compound; space group; case; theory; remark; result
cubic OsAl; Pm3̄m; interstitial phosphorus (Pᵢ) diffusion; PBEsol on rescaled r²SCAN geometries; not checked against measurements; "migration barrier for diffusion in three dimensions (without zero-point energy) 0.49 eV; migration barrier for diffusion in three dimensions (with zero-point energy from r2SCAN) 0.46 eV"
cubic platinum dialuminide; Fm3̄m; interstitial argon (Arᵢ) diffusion, resting state: Ar_Pt + kicked-out Pt; r²SCAN; "not checked against measurements; the lowest interstitial has a host atom off its site, which may take a high barrier to reach; in the undisturbed crystal it would dissolve less, bind to vacancies much more strongly and perhaps move faster; reaching this path from the most stable site may cost more"; migration barrier for diffusion in three dimensions (without zero-point energy) 1.78 eV
cubic zirconium nitride; Fm3̄m; interstitial oxygen (Oᵢ) diffusion; RPBE on rescaled r²SCAN geometries; not checked against measurements; "migration barrier for diffusion in three dimensions (without zero-point energy) 2.15 eV; migration barrier for diffusion in three dimensions (with zero-point energy from r2SCAN) 2.11 eV"
trigonal ditantalum nitride; P3̄1m; interstitial phosphorus (Pᵢ) diffusion, resting state: P_N + kicked-out N; RPBE on rescaled r²SCAN geometries; "not checked against measurements; the lowest interstitial has a host atom off its site, which may take a high barrier to reach; in the undisturbed crystal it would dissolve less, bind to vacancies more strongly and perhaps move faster; reaching this path from the most stable site may cost more"; "migration barrier for diffusion in three dimensions (without zero-point energy) 3.00 eV; migration barrier for diffusion in three dimensions (with zero-point energy from r2SCAN) 2.99 eV"
orthorhombic molybdenum mononitride; Pnma; interstitial carbon (Cᵢ) diffusion, resting state: C_N + kicked-out N; r²SCAN; "not checked against measurements; a lower path may have been missed; reaching this path from the most stable site may cost more"; "migration barrier for diffusion in three dimensions (without zero-point energy) 3.71 eV; migration barrier for diffusion in three dimensions (with zero-point energy) 3.69 eV"
cubic cobalt; Fm3̄m; interstitial sulfur (Sᵢ) diffusion, FM; RPBE; not checked against measurements; "migration barrier for diffusion in three dimensions (without zero-point energy) 1.30 eV; migration barrier for diffusion in three dimensions (with zero-point energy) 1.28 eV"
cubic tungsten; Pm3̄n; interstitial carbon (Cᵢ) diffusion; RPBE on rescaled r²SCAN geometries; the same calculation in r2SCAN missed its lab check on diffusivities; "migration barrier for diffusion in three dimensions (without zero-point energy) 0.76 eV; migration barrier for diffusion in three dimensions (with zero-point energy from r2SCAN) 0.74 eV"
WN; Pm-3m; Ar migration by the interstitial mechanism, at rest Ar takes a site of N and pushes that atom out; PBEsol on rescaled r²SCAN geometries; "not checked against measurements; the lowest interstitial has a host atom off its site, which may take a high barrier to reach; in the undisturbed crystal it would dissolve less, bind to vacancies much more strongly and perhaps move faster; the small cell strains the interstitial, raising its energy; a lower path may have been missed; reaching this path from the most stable site may cost more"; "migration barrier for diffusion in three dimensions (without zero-point energy) 3.34 eV; migration barrier for diffusion in three dimensions (with zero-point energy from r2SCAN) 3.34 eV"
cubic cobalt monosilicide; P2₁3; interstitial bromine (Brᵢ) diffusion, via a kick-out step in which Br replaces a lattice Co atom; r²SCAN; "not checked against measurements; the small cell strains the interstitial, raising its energy; the small cell strains the saddle, raising its energy; an unconverged hop may be higher"; "migration barrier for diffusion in three dimensions (without zero-point energy) 1.02 eV; migration barrier for diffusion in three dimensions (with zero-point energy) 1.01 eV"
hexagonal titanium diboride; P6/mmm; interstitial nitrogen (Nᵢ) diffusion; r²SCAN+rVV10 on rescaled r²SCAN geometries; "not checked against measurements; one hop wasn't confirmed by a DFT saddle, so a barrier may be higher; reaching this path from the most stable site may cost more"; "migration barrier for diffusion in three dimensions (without zero-point energy) 0.42 eV; migration barrier for diffusion in three dimensions (with zero-point energy from r2SCAN) 0.39 eV"
cubic hafnium nitride; Fm3̄m; interstitial chlorine (Clᵢ) diffusion, resting state: Cl_N + kicked-out N; r²SCAN+rVV10 on rescaled r²SCAN geometries; "not checked against measurements; the small cell strains the interstitial, raising its energy; the small cell strains the saddle, raising its energy"; "migration barrier for diffusion in three dimensions (without zero-point energy) 2.07 eV; migration barrier for diffusion in three dimensions (with zero-point energy from r2SCAN) 2.06 eV"
Ru2Al3; I4/mmm; B migration by the interstitial mechanism; r²SCAN+rVV10 on rescaled r²SCAN geometries; not checked against measurements; "migration barrier for diffusion in three dimensions (without zero-point energy) 2.25 eV; migration barrier for diffusion in three dimensions (with zero-point energy from r2SCAN) 2.23 eV"
NbAl3; I4/mmm; B migration by the interstitial mechanism; r²SCAN+rVV10 on rescaled r²SCAN geometries; not checked against measurements; "migration barrier for diffusion in three dimensions (without zero-point energy) 2.44 eV; migration barrier for diffusion in three dimensions (with zero-point energy from r2SCAN) 2.39 eV"
Ti2AlN; P63/mmc; B migration by the interstitial mechanism; RPBE on rescaled r²SCAN geometries; not checked against measurements; "migration barrier for diffusion in three dimensions (without zero-point energy) 4.50 eV; migration barrier for diffusion in three dimensions (with zero-point energy from r2SCAN) 4.53 eV"
cubic titanium carbide; Fm3̄m; interstitial phosphorus (Pᵢ) diffusion, resting state: P_C + kicked-out C; r²SCAN+rVV10 on rescaled r²SCAN geometries; "not checked against measurements; the lowest interstitial has a host atom off its site, which may take a high barrier to reach; in the undisturbed crystal it would dissolve less, bind to vacancies more strongly and perhaps move faster; a lower path may have been missed; reaching this path from the most stable site may cost more"; "migration barrier for diffusion in three dimensions (without zero-point energy) 3.44 eV; migration barrier for diffusion in three dimensions (with zero-point energy from r2SCAN) 3.44 eV"